Calculated properties

Y6GaTe3S2 (C2/m) was studied in r²SCAN+rVV10, where its N_4d(E_F) of Y in states/(eV·Y atom) equals 0.63, its N_4s(E_F) of Ga in states/(eV·Ga atom) equals 0.006, its N_4p(E_F) of Ga in states/(eV·Ga atom) equals 0.21, its N_5s(E_F) of Te in states/(eV·Te atom) equals 0.005, its N_5p(E_F) of Te in states/(eV·Te atom) equals 0.093 and its N_3p(E_F) of S in states/(eV·S atom) equals 0.050.
Within r²SCAN+rVV10, Bi2Zr3 (#62) is found to have a N_4d(E_F) of Zr in states/(eV·Zr atom) of 0.78, a N_6s(E_F) of Bi in states/(eV·Bi atom) of 0.009 and a N_6p(E_F) of Bi in states/(eV·Bi atom) of 0.086.
Within r2SCAN meta-GGA, SnNi5Sc6 (#65) is found to have a N_3d(E_F) of Sc in states/(eV·Sc atom) of 0.57, a N_3d(E_F) of Ni in states/(eV·Ni atom) of 0.56, a N_5s(E_F) of Sn in states/(eV·Sn atom) of 0.030 and a N_5p(E_F) of Sn in states/(eV·Sn atom) of 0.45.
Within r²SCAN+rVV10, BiAgGeTe3 (#44) is found to have a N_4d(E_F) of Ag in states/(eV·Ag atom) of 0.010, a N_6s(E_F) of Bi in states/(eV·Bi atom) of 0.003, a N_6p(E_F) of Bi in states/(eV·Bi atom) of 0.076, a N_4s(E_F) of Ge in states/(eV·Ge atom) of 0.009, a N_4p(E_F) of Ge in states/(eV·Ge atom) of 0.009 and a N_5s(E_F) of Te in states/(eV·Te atom) of 0.004.
Within r2SCAN meta-GGA, Rh3Te2 (Cmcm) is found to have a N_4d(E_F) of Rh in states/(eV·Rh atom) of 0.79, a N_5s(E_F) of Te in states/(eV·Te atom) of 0.052 and a N_5p(E_F) of Te in states/(eV·Te atom) of 0.28.
Mn4ScSi2 (#136) was studied in r2SCAN meta-GGA, where its N_3d(E_F) of Sc in states/(eV·Sc atom) equals 0.43, its N_3d(E_F) of Mn in states/(eV·Mn atom) equals 0.73 and its N_3p(E_F) of Si in states/(eV·Si atom) equals 0.21.
Within r2SCAN meta-GGA, Pd9Hf5P7 (#38) is found to have a N_5d(E_F) of Hf in states/(eV·Hf atom) of 0.41, a N_4d(E_F) of Pd in states/(eV·Pd atom) of 0.21 and a N_3p(E_F) of P in states/(eV·P atom) of 0.14.
4H-NbSe2 (#187) was studied in r²SCAN+rVV10, where its N_4d(E_F) of Nb in states/(eV·Nb atom) equals 0.77 and its N_4p(E_F) of Se in states/(eV·Se atom) equals 0.099.
Within r2SCAN meta-GGA, Ru2YSiC (#63) is found to have a N_4d(E_F) of Y in states/(eV·Y atom) of 0.41, a N_4d(E_F) of Ru in states/(eV·Ru atom) of 0.68, a N_3p(E_F) of Si in states/(eV·Si atom) of 0.17 and a N_2p(E_F) of C in states/(eV·C atom) of 0.14.
Within r2SCAN meta-GGA, AlMnCu2 Heusler alloy (#225) is found to have a N_3d(E_F) of Cu in states/(eV·Cu atom) of 0.081, a N_3d(E_F) of Mn in states/(eV·Mn atom) of 0.41 and a N_3p(E_F) of Al in states/(eV·Al atom) of 0.32.
Pd3IrV2 (#25) was studied in r2SCAN meta-GGA, where its N_3d(E_F) of V in states/(eV·V atom) equals 1.23, its N_5d(E_F) of Ir in states/(eV·Ir atom) equals 0.41 and its N_4d(E_F) of Pd in states/(eV·Pd atom) equals 0.30.
Within r2SCAN meta-GGA, CoHf3N (#63) is found to have a N_5d(E_F) of Hf in states/(eV·Hf atom) of 0.38, a N_3d(E_F) of Co in states/(eV·Co atom) of 0.38 and a N_2p(E_F) of N in states/(eV·N atom) of 0.034.